According to TASK, ordered In0.25Ga0.25Al0.5Sb in Cm has a m_e* of 0.08 m₀.
At the r2SCAN meta-GGA level, Ba2FeTaO6 in Fm-3m (remark: not the ground state) shows an a-axis lattice constant of 8.116 Å, a volumetric mass density of 7.546 g cm⁻³ and an avg. NN distance r_NN of 2.179 Å.
At the r2SCAN+SOC level, ZrNbVN3 in Cm shows an atomic volume of 10.6 A^3/atom.
At the DFT-LDA level, NaKS in F-43m shows an atomic volume of 26.7 A^3/atom.
According to PBEsol on HSE06 bands + SOC, ordered Sc0.25In0.25Ga0.5N in P2/m (+3% uniaxial strain parallel to [001]) (remark: doubtful) has a directionally averaged electron mobility at 300 K of 293.6 cm² V⁻¹ s⁻¹, a μ_e along the stress axis at 300 K of 328.9 cm² V⁻¹ s⁻¹, a mean transverse electron mobility (⊥ to the loading axis, 300 K) of 276.0 cm² V⁻¹ s⁻¹, a directionally averaged hole mobility at 300 K of 74.33 cm² V⁻¹ s⁻¹, a hole mobility parallel to the applied stress at 300 K of 66.62 cm² V⁻¹ s⁻¹ and an average μ_h normal to the stress axis at 300 K of 78.18 cm² V⁻¹ s⁻¹.
At the TASK level, Hg3ZnS3Se in Pm shows a m_e* of 0.10 m₀.
As measured, unstrained CsNO3 (P31) has a static permittivity of 8.3 (along c, 298 K, at 0.5 MHz). At the DFT (PBEsol) level, CsNO3 in Pmmn (+1% biaxial strain in the (100) plane) shows a low-frequency dielectric constant of 7.0.
At the rev-vdW-DF2 level, PdPtCl6 in R-3 (remark: without LO-TO splitting) shows a highest phonon wavenumber at q = 0 (without LO–TO splitting) of 303 cm⁻¹.